Computed values

[DFT (PBEsol)] Au3Cu12Zn10Ag2 (C2), far pair (remark: doubtful): density of states within about 0.4 eV of the Fermi energy = 0.309 states/eV per atom, pair interaction energy (negative = attractive) = -0.054 eV
[HSE06 hybrid DFT] Co2BaN2 (I4/mcm), B dopant on a N site, substituted fraction x = 1/12: density of states within about 0.4 eV of the Fermi energy = 0.256 states/eV per atom
[DFT-LDA] LiH3NI (P21), neutral Ar interstitial, 48-atom cell, from the pure elements (remark: doubtful: it includes the strain energy of another functional's geometry): formation energy = 0.53 eV
[DFT (PBEsol)] Be2SrK2F8 (R-3m), B dopant on a Be site, substituted fraction x = 1/8: calculated width of the largest electronic gap close to E_F = 6.961 eV, calculated highest occupied to lowest unoccupied eigenvalue gap = 0.000 eV
[OFR2] AuPt3Sr2As4 (P-4m2), neutral Sr antisite on the Pt site (4-fold site), 40-atom supercell: density of states within about 0.4 eV of the Fermi energy = 0.333 states/eV per atom
[r²SCAN+rVV10] nickel tungstate (NiWO4) (P2/c), Ga dopant on a W site, substituted fraction x = 1/4 (remark: not the ground state): calculated highest occupied to lowest unoccupied eigenvalue gap = 0.050 eV
[HSE06+D3(BJ)] Sn3HfS7Se (Cm), As dopant on a S site (site 5 of 7), substituted fraction x = 1/14 (remark: doubtful: it includes the strain energy of another functional's geometry): substitution energy E_sub = 2.41 eV
[MACE-MPA-0 (machine-learned potential)] AlInSb2 (P3m1): bulk modulus = 44 GPa
[SOGGA] Pd2TiHf3 (P4mm), neutral Pd vacancy (13-fold site), 24-atom supercell: density of states within about 0.4 eV of the Fermi energy = 0.814 states/eV per atom
[r2SCAN meta-GGA] La3Y2Sn3 (P63/mcm), neutral Y-on-Sn antisite, 32-atom cell, from the pure elements: formation energy = 3.00 eV
[HSE06 hybrid DFT] AlZn2AgO4 (Fmm2): a = 6.817 Å, lattice parameter b = 6.818 Å, unit-cell parameter c = 8.457 Å, theoretical density = 5.570 g/cm^3, average nearest-neighbor distance ⟨d_NN⟩ = 1.896 Å, average distance from Al to its 4 nearest neighbors = 1.768 Å
[DFT (PBEsol)] Ni2TiHf2 (Immm), (001)-oriented surface, 8.4 Å slab: vacuum work function = 3.43 eV